TiNi6Pb in P4/mmm, on the lattice of TiNi6Ge by PBEsol -> bulk modulus B<sub>0</sub> 293 GPa
CoSn in C2/m by AM05 (remark: doubtful: it includes the strain energy of another functional's geometry) -> E<sub>form</sub> -0.15 eV atom⁻¹ [observed: CoSn (P6/mmm): formation enthalpy = -7 kcal/mol, or -0.152 eV/atom (298 K)]
YCdAsO in #129 by LDA (remark: doubtful) -> directional harmonic mean hole mass ⟨1/m<sub>h</sub>*⟩⁻¹ 0.255 m₀
melilite-type Sr<sub>2</sub>MnGe<sub>2</sub>OS<sub>6</sub>, spin-unpolarized by AM05 (remark: doubtful: it includes the strain energy of another functional's geometry) -> energy relative to the FM-initialized state 1725 meV per Mn atom